Computed values

formula; system; functional; remark; Hf 4f7/2 core-level shift with respect to the substrate line [eV]
bare monoclinic HfO2(001); "surface Hf atom (bonded to 4 O, and to O of the adsorbate; 0.8 Å below the adsorbate-free surface's top heavy atom) beside intact adsorbed MoO2Cl2, coverage 0.95 per nm²"; HSE06 ΔSCF on r2SCAN+rVV10 geometries; "its lab check passed, but had no case like this; the surface is metastable, as it has a lower form; partly dissociated, with a bond stretched by over 18%; at best metastable, as a reacted form is lower; a bond of the surface opens; less sure for a transition metal in a compound"; -0.12